compound	symmetry	method	result
Sc₅As₄Te	Immm, no. 71	DFT-r2SCAN	net moment 0.00 μB per atom
titanium tin oxide (Ti₂SnO₆)	P4₂/mnm, no. 136	the study of doping limits (r²SCAN, against HSE06's band edges)	p-type doping limit above the valence-band top 1.26 eV; n-type doping limit below the conduction-band bottom -0.03 eV